First-principles data

[r2SCAN] Cr8Co (space group I4/mmm) (remark: doubtful): atomic volume = 11 A^3/atom
[HSE06] NbSn3S2Se6 (space group P3m1): mean density of states in a window of roughly ±0.4 eV centred on EF = 0.148 states/eV per atom
[r2SCAN] ordered GeS₀.₂₅Se₀.₂₅Te₀.₅ (space group #160), R3m ordering, 20% unlike pairs: lattice constant a = 4.025 angstrom, c lattice constant = 42.77 angstrom, ρ = 5.452 g/cm³, avg. NN distance rNN = 2.694 angstrom
[MACE-MPA-0 (machine-learned potential)] BPd₂Rh₄Sc₂ (space group #139): bulk modulus K = 174 GPa
[HSE06] NbRu5C4 (space group P4/mmm) (remark: doubtful): mean density of states in a window of roughly ±0.2 eV centred on EF = 0.511 states/eV per atom
[PBEsol] TeZr (space group #109): theoretical energy band gap = 0.0 eV
[HSE06] PdPtAgZn (space group I4/mmm): mean density of states in a window of roughly ±0.2 eV centred on EF = 0.215 states/eV per atom
[r2SCAN] SeY (space group #216): E_form = -1.6 eV atom⁻¹
[r2SCAN+D3(BJ)] NiNO2F6 (space group Cmmm) (remark: doubtful: the average over energy may be far from the value at the Fermi level itself, and can even change the other way): mean density of states in a window of roughly ±0.2 eV centred on EF = 0.622 states/eV per atom
[PET-OMat-S (machine-learned potential)] GePtSiTi₂ (space group #87): modulus of rigidity (Hill average) = 82.40 GPa, Hill Young's modulus EH = 209.5 GPa, highest Gamma-point phonon wavenumber of the calculated cell = 401.4 cm⁻¹, total energy with respect to the Pmc21-ordered phase = 8.361 meV/atom, Poisson's ratio νH in the Hill approximation = 0.272, polycrystalline longitudinal elastic wave velocity vl = 5.588 km s⁻¹
[r2SCAN] Au₃W (space group #59), uniaxial strain ∥ [010]: -0.75%: lattice constant a = 4.670 angstrom, lattice constant b = 5.961 angstrom, c lattice constant = 4.845 angstrom, ρ = 19.08 g/cm³, avg. NN distance rNN = 2.770 angstrom, shortest W–X distance (X in the first shell) = 2.795 angstrom
[PET-OMAD-S+D3(BJ) (machine-learned potential)] Br₂Cl₂I₂Rb₂Te (space group #12), uniaxial strain ∥ [010]: -3%: atomic volume = 33 A^3/atom
[HSE06] U2Hf (space group P6/mmm) (remark: without LO-TO splitting): highest phonon wavenumber at q = 0 (without LO–TO splitting) = 151 cm⁻¹
[PET-OMat-S (machine-learned potential)] Pb₆S₂SeTe₃ (space group #47), (001) in-plane biaxial strain of +1.5%: atomic volume = 33 A^3/atom
[PET-MAD-S 1.6 (machine-learned potential)] tetragonal NbO₄Y, (001) in-plane biaxial strain of -1%: energy relative to the unstrained structure = 2.572 meV/atom, average in-plane normal stress (+ tensile, − compressive) = -3.381 GPa
[PET-OMat-S (machine-learned potential)] C₄HfSiTa₂ (space group #156): minimum optical phonon frequency ω_min at the Γ point (imaginary modes negative) = 61.42 cm⁻¹
[SCAN+rVV10] B₆InSb₇ (space group #146): effective mass of electrons = 0.31 m₀
[HSE06] ordered Si₀.₅Sn₀.₅ (space group #156): theoretical energy band gap = 1.0 eV
[r2SCAN] ScTiCo2 (space group P4/mmm): E_form = -0.4 eV atom⁻¹
[HSEsol] GaNi₉Sc₂ (space group #123), (001) in-plane biaxial strain of -1.2% (remark: doubtful: the cells may be in different spin or electronic states, so their differences needn't come from the stated change): net spin moment = 0.2 μ_B/atom
[HSE06] K3TeO4F (space group P-43m): theoretical energy band gap = 5.1 eV
[LDA] Sc2In3YSb6 (space group P3m1): E_form = -0.4 eV atom⁻¹
[r2SCAN] Ga₃Y (space group #221): minimum optical phonon frequency ω_min at the Γ point (imaginary modes negative) = 76.65 cm⁻¹
[HSE06] α-Sr2VO4 (space group I4/mmm): net spin moment = 0.1 μ_B/atom